rhombohedral GaAlSb₂ in R3m, no. 160, neutral Ga vacancy defect (Vac_Ga), 28-atom cell; PBE; mean outward shift of the defect site's first shell of neighbours -0.281 Å; largest shift of a host atom 0.296 Å
monoclinic Sn₂Si₃C₄Ge in Cm, no. 8, neutral Ge-on-Si antisite defect (Ge_Si) (next to 2 C), 30-atom cell; PBE; mean outward shift of the defect site's first shell of neighbours 0.076 Å; largest shift of a host atom 0.083 Å
thortveitite-type dimagnesium diphosphate, neutral Mg vacancy defect (Vac_Mg), 33-atom cell; PBEsol; mean outward shift of the defect site's first shell of neighbours 0.383 Å; largest shift of a host atom 0.764 Å
trigonal In₃Ga₃Al₂N₈ in P3m1, no. 156, neutral Ga vacancy defect (Vac_Ga) (site 3 of 3), 48-atom cell; PBE; mean outward shift of the defect site's first shell of neighbours 0.362 Å; largest shift of a host atom 0.405 Å
monoclinic Hf₃TaTi₄Si₈ in Pm, no. 6, neutral Hf-on-Ti antisite defect (Hf_Ti) (site 3 of 4), 32-atom cell; PBEsol; mean outward shift of the defect site's first shell of neighbours 0.042 Å; largest shift of a host atom 0.055 Å
monoclinic Mo₄SSeTe₆ in Pm, no. 6, neutral Te vacancy defect (Vac_Te) (site 3 of 6), 24-atom cell; rev-vdW-DF2; mean outward shift of the defect site's first shell of neighbours -0.041 Å; largest shift of a host atom 0.083 Å
trigonal CdZn₃O₄ in P3m1, no. 156, neutral Cd-on-Zn antisite defect (Cd_Zn) (site 2 of 3), 32-atom cell; PBEsol; mean outward shift of the defect site's first shell of neighbours 0.169 Å; largest shift of a host atom 0.201 Å
orthorhombic ScNbH₂ in Pmmm, no. 47, neutral Nb vacancy defect (Vac_Nb), 32-atom cell; PBE; mean outward shift of the defect site's first shell of neighbours -0.125 Å; largest shift of a host atom 0.205 Å
monoclinic Ge₉Si₅ in Cm, no. 8, neutral Ge-on-Si antisite defect (Ge_Si) (site 2 of 5), 42-atom cell; PBEsol; mean outward shift of the defect site's first shell of neighbours 0.039 Å; largest shift of a host atom 0.041 Å
trigonal CdHgS₂ in P3m1, no. 156, neutral Hg vacancy defect (Vac_Hg) (site 2 of 3), 36-atom cell; PBEsol; mean outward shift of the defect site's first shell of neighbours -0.147 Å; largest shift of a host atom 0.194 Å
trigonal Ga₂Al₂N₃As in P3m1, no. 156, neutral Ga-on-As antisite defect (Ga_As), 32-atom cell; PBE; mean outward shift of the defect site's first shell of neighbours -0.042 Å; largest shift of a host atom 0.145 Å
cubic PbGe in F4̄3m, no. 216, neutral Ge vacancy defect (Vac_Ge), 32-atom cell; PBE; mean outward shift of the defect site's first shell of neighbours -0.428 Å; largest shift of a host atom 0.428 Å